Simulation summary

Task: estimate the r²SCAN result for the (001) surface of rock-salt TiN in Fm-3m (18.9 Å film).
Answer: calculated band gap 0.00 eV
When bulk TiN (rock-salt (B1), Fm-3m) is measured, the band gap is 0 eV (a metal, no gap).

Q: What does PBE+D3(BJ) give for As substituting for Se (site 2 of 4) in HfSSe in P3m1 (8.33% As)?
A: The lattice constant a is 3.645 Å, the lattice constant c is 23.55 Å, the mean distance from the doped site to its 3 nearest neighbours is 2.650 Å and the change in volume per atom is -1.280 %.

Task: estimate the WC result for the (11-20) surface of Ga2NP in P3m1 (7.0 Å film).
Answer: electron affinity 4.25 eV

Task: estimate the PBEsol result for CaMg₃CdO₅ in Imm2, #44.
Answer: energy of mixing from Mg4CdO5 and Ca4CdO5 in the Immm structure 62.97 meV/atom

Task: estimate the LDA result for PdSn₄(001) in Ccce, #68 (13.1 Å film).
Answer: work function 4.52 eV

Q: What does PBE give for P substituting for Te in WMoSe3Te in P3m1 (1 in 4) (remark: doubtful: it includes the strain energy of another functional's geometry)?
A: The substitution energy is 0.17 eV.

Task: estimate the vdW-DF-C09 result for In₄AlSb₅(010) in Cm, #8 (4.6 Å film).
Answer: electron affinity 3.59 eV

Task: estimate the LDA result for Cu₄Bi₃SbS₈ in Pm, #6 (remark: doubtful: it includes the strain energy of another functional's geometry).
Answer: formation energy -0.36 eV per atom

Q: What does PET-OMat-S+D3(BJ) (machine-learned potential) give for a sheet of 1T-SnSe2 in P-3m1 (4 layers)?
A: The cleavage energy is 0.40 J/m².

Task: estimate the PBE result for In₄GaAlP₆ in Cm, #8.
Answer: mean electron effective mass 0.08 electron masses

Task: estimate the LDA result for the (001) surface of Rh2Al9 in P21/c (13.0 Å film).
Answer: work function 4.32 eV

Q: What does PBE give for neutral antisite Al on the In sublattice (Al_In) in In₂GaAlO₆ in P6̄m2, #187 (30-atom cell, from the pure elements) (remark: doubtful: it includes the strain energy of another functional's geometry)?
A: The formation energy is -3.56 eV.